Calculated properties

Calculations on a vacuum-separated HfO2 (110) slab containing 3 cation planes and constructed from the tetragonal structure (space group P42/nmc) (indexed with a = 3.6 Å, b = 3.6 Å, c = 5.2 Å, no adsorbates) with LDA on r2SCAN+rVV10 geometries (remark: not checked against measurements) yield an energy of the crystal that it was cut from relative to the bulk monoclinic (P21/c) phase of 114.6 meV per cation.
Calculations on a freestanding (100)-oriented cubic Fm-3m ZrO2 thin film with a thickness of 5 cation layers (clean slab with symmetry constraints) with r2SCAN on r2SCAN+rVV10 geometries (remark: not checked against measurements) yield an energy of the crystal that it was cut from relative to the bulk monoclinic (P21/c) phase of 167.6 meV per cation.